First-principles data

formula; space group; theory; result
Ca₂CrF₆; P4₂/mnm; r2SCAN+U; "⟨V_Bader⟩(Ca) 11.9 Å3; ⟨V_Bader⟩(Cr) 10.8 Å3; ⟨V_Bader⟩(F) 16.3 Å3"
Y₂Co₂Zn; P4/mbm; DFT (r2SCAN); "⟨V_Bader⟩(Y) 16.1 Å3; ⟨V_Bader⟩(Co) 20.1 Å3; ⟨V_Bader⟩(Zn) 22.5 Å3"
VWB₂; Amm2; DFT (r2SCAN); "⟨V_Bader⟩(V) 8.5 Å3; ⟨V_Bader⟩(W) 13.4 Å3; ⟨V_Bader⟩(B) 8.4 Å3"
Ba₂Pt₄ZnSn₃; P-4m2; DFT (r2SCAN); "⟨V_Bader⟩(Ba) 25.2 Å3; ⟨V_Bader⟩(Pt) 26.8 Å3; ⟨V_Bader⟩(Zn) 15.8 Å3; ⟨V_Bader⟩(Sn) 20.8 Å3"